Computed values

| compound | symmetry | method | result |
|---|---|---|---|
| K4NaCuAs2 | P6_3/mmc | r2SCAN+rVV10 | computed min. direct gap 0.63 eV |
| aminosuccinic acid (C4H7NO4) | C2/c | HSE | computed min. direct gap 6.42 eV; computed band gap with SOC 6.42 eV |
| HfIrCu | Cmcm | r²SCAN | intraband plasma frequency 4.17 eV; r.m.s. Fermi speed 4.27 ×10⁵ m/s; interconnect figure of merit ρλ 13.8 ×10⁻¹⁶ Ω m²; minimum plasma frequency 3.80 eV; maximum plasma frequency 4.56 eV; ρλ product along the best axis 12.3 ×10⁻¹⁶ Ω m² |
| Ni2RhAl3 | P4/mmm | r²SCAN | spectral width of the indefinite-permittivity range 0.00 eV; mean ε2 over 800–2500 nm (interband only, no Drude term) 25 |
| calcium bromide chloride (CaBrCl) | P2_1/m | r2SCAN+rVV10 | E_above_hull 18 meV atom⁻¹; E_coh 4.20 eV per atom; mass per unit volume 2.85 g/cm3 |
| CaBePF | P4/nmm | r²SCAN | cell volume per atom 14.6 A^3/atom |
| MgIrAl2 | Cmcm | r²SCAN | bare intraband plasma frequency ħω_p 5.58 eV; minimum unscreened plasma energy over polarizations 2.75 eV; ħω of the lowest plasmon 17.57 eV; Q_LSP (−ε′/ε″) at 633 nm 0.62; fraction of incident sunlight absorbed by an opaque specimen 35 %; daylight transmittance of a 10 nm film 34 % |
| MgCPH6Cl3 | P1 | r2SCAN+rVV10 | enthalpy of formation -0.80 eV per atom |
| CsCuCl2F | Fmmm | r2SCAN+rVV10 | VB1–VB2 splitting in the spin channel of the VBM 0.37 eV |
| La4YAg | P4/mmm | r²SCAN | saturation magnetization 0.024 T; DOS spin polarization at E_F -19 % |
| Fe6CoIr | P4/mmm | r²SCAN | reflection dip wavelength λ_dip 410 nm; reflectance R(λ_dip) 49 % |
| RbYSe4 | P4/nbm | r2SCAN+rVV10 shifted to the HSE06 gap | computed absorption onset energy minus bandgap 1.20 eV; direct absorption onset at α = 10 μm⁻¹ 2.73 eV; direct optical absorption coefficient α at λ = 589 nm 0.00 per μm; theoretical maximum power conversion efficiency of a 0.5 μm thick solar cell from direct absorption 5.9 % |
| GaNpSn2Br8 | P2/m | r2SCAN+rVV10 | magnetic moment 0.00 μB/atom |
| Sr2Ni4ZnSb3 | P-4m2 | r²SCAN | optical absorption per unit volume of a small spherical particle in water between 400 and 700 nm 27 μm²/μm³; optical absorption per unit volume of a small spherical particle in water between 700 and 1350 nm 7.3 μm²/μm³ |
| EuPuF6 | R-3m | r2SCAN+U | saturation magnetization 0.69 T; DOS spin polarization at E_F 100 % |
| YSc2InC | P4/mmm | r²SCAN | cell volume per atom 20.5 A^3/atom |
| Fr2TlCl3 | R-3c | r2SCAN+rVV10 | enthalpy of formation -1.83 eV per atom |
| Bi3TiTaO9 | P21 | r²SCAN | electron effective mass along the b axis 0.74 mₑ; effective electron mass in the a direction 1.1 mₑ |
| LaGeF7 | P2_1/c | r²SCAN | Bader partial charge averaged over La sites 2.45 e; Bader partial charge averaged over Ge sites 2.83 e; Bader partial charge averaged over F sites -0.75 e |
| Sr2FeO3S | P4/nmm | r²SCAN | enthalpy of formation -2.25 eV per atom |
| Cr2TiO5 | Cmcm | r2SCAN+U | hydrostatic pressure coefficient of the energy gap 10.4 meV/GPa; computed change in band gap per unit volumetric strain -1.96 eV; computed volume deformation potential of the minimum direct band gap -1.96 eV; log-log slope of magnetic moment versus volume 0.17; modulus of hydrostatic compression 189 GPa |
| BiCd2HfO6 | R3 | r²SCAN | Bi 6s partial density of states at the Fermi level per eV per Bi atom 0.37; Bi 6p partial density of states at the Fermi level per eV per Bi atom 0.004; Cd 4d partial density of states at the Fermi level per eV per Cd atom 0.006; Hf 5d partial density of states at the Fermi level per eV per Hf atom 0.078; O 2p partial density of states at the Fermi level per eV per O atom 0.16 |
| NaCu4O(PO4)2Cl | P2_1/c | r2SCAN+U | cell volume per atom 12.4 A^3/atom |
| AgPuF6 | P-31c | r2SCAN+U | magnetic moment 0.38 μB/atom |
| RbSc2InS4 | P-6m2 | r2SCAN with spin–orbit coupling | valence-band spin-splitting energy 0.00 meV; conduction-band spin splitting 0.00 meV; spin-splitting coefficient α_CB 0.07 eV Å |
| Sc2IrPd3Si4 | P-4m2 | r²SCAN | optical absorption per unit volume of a small spherical particle in water between 400 and 700 nm 15 μm²/μm³; optical absorption per unit volume of a small spherical particle in water between 700 and 1350 nm 6.4 μm²/μm³ |
| Zr2Au6In | C2/m | r²SCAN | Fermi-level density of states 0.29 per eV per atom |
| TiCuAuZn | F-43m | r²SCAN | d_NN(Cu–Au) 2.67 Å; d_NN(Ti–Au) 2.67 Å; d_NN(Ti–Zn) 2.67 Å |
| Ti2AlSn | P4/mmm | r²SCAN | interband part of Im ε(ω) at a photon energy of 3 eV 12; interband part of Im ε(ω) at a photon energy of 5 eV 13 |
| La2PdAu3Ge4 | P4mm | r²SCAN | average atomic basin volume of lanthanum from Bader analysis 22.2 Å3; average atomic basin volume of palladium from Bader analysis 20.6 Å3; average atomic basin volume of gold from Bader analysis 23.3 Å3; average atomic basin volume of germanium from Bader analysis 17.9 Å3 |
| PbIn2ThTe4 | P2/m | r2SCAN+rVV10 | d_NN(Th–Te) 3.11 Å; d_NN(Pb–Te) 3.26 Å; d_NN(In–Te) 3.30 Å |
| Sr3FeScO6 | R-3c | HSE | computed min. direct gap 3.42 eV |